{"formula": "Ta migration along the fcc Rh Σ11 (113)[1-10] symmetric tilt GB", "xc": "DFT (PBEsol)", "remark": "the same calculation in r2SCAN missed its lab check", "energy of substitutional Ta relative to the lowest-energy Ta configuration there [eV]": 0.00, "energy of the Ta_Rh–V_Rh pair relative to the most stable Ta state there [eV]": 1.58}
{"formula": "Ta_Mo with an adjacent S vacancy in freestanding single-layer 2H-MoS2", "xc": "dielectric-dependent range-separated hybrid r2SCAN", "remark": "a charge is only barely stable; such values missed their lab check", "charge-state transition level (0/+) referenced to the VBM [eV]": 0.13, "charge-state transition level (0/+) under the CBM [eV]": 2.62, "(+1/0) charge transition level relative to the vacuum level [eV]": -6.53}
{"formula": "splitting of SiCl2(CH3)2* into co-products SiCl2CH3* and CH3* on the (111) face of nickel", "xc": "harmonic transition-state theory on RPBE//rev-vdW-DF2", "remark": "only an estimate, as no saddle converged; further bonds break past the saddle; the reactant is unbound in this method, so this means little", "log10 k_fwd (s⁻¹) at 200 °C": -3.5, "log10 k_fwd (s⁻¹) at 300 °C": -0.9, "log10 k_fwd (s⁻¹) at 400 °C": 1.0}
{"formula": "monoclinic O2Zr", "sg": "P21/c", "case": "C dopant on an O site, 3-fold Zr-coordinated O site, mean distance 2.09 Å, total magnetic moment 1 μB for q = +3 and 2 μB for q = +2", "xc": "HSE06 hybrid DFT", "remark": "it has rearranged away from the named sites; one charge is never the lowest (negative U); the spin is unsure; one vibration describes it poorly; from an extrapolated curve; such values missed their lab check", "Huang–Rhys S of the final charge state +2 after a vertical transition at the geometry of charge state +3": 100}